{"compound": "Cs2GeF6", "space_group": "No. 225", "system": "(110) surface plane, 6.5 Å thick layer", "method": "PBE0@PBE", "valence band maximum below the vacuum level [eV]": 10.21}